Computed values

compound & symmetry & system & theory & calculated band-gap energy [eV] \\
\hline
Cs₃KPd₂H₄ & Amm2 & - & vdW-DF3-opt1 & 1.05 \\
Ca₂HfMoO₆ & Fm3̄m & - & HSE & 0.00 \\
Hg₇Ag₂ & P3̄1m & - & HSE & 0.00 \\
WPdTe3Se & P3m1 & - & HSE & 0.00 \\
HfNi₂Sb & Fm3̄m & - & r²SCAN & 0.00 \\
V₂Sn₃Se₁₀ & P3̄m1 & at 8 GPa & DFT-LDA & 0.00 \\
TaMo2S3Se3 & Cm & +1.5% biaxial strain in the (001) plane, other dimensions held & rev-vdW-DF2 & 0.00 \\
SiTe2 & I4/mcm & at 1.5 GPa & HSE & 0.00 \\
Ta₄Ru₂NiAl₉ & P4mm & - & LDA+SOC & 0.00 \\
Sn2SSe3 & Cm & Cm order with 50% unlike pairs & HSE06+D3(BJ) & 2.42 \\
Mg2GaAl3O8 & R3m & +2.4% biaxial strain in the (10-10) plane, other dimensions held & GW (G0W0 from r2SCAN) & 5.98 \\
Y₂AuPt₃ & P4mm & on the lattice of Y2AuAg3 & GGA-PBEsol & 0.00 \\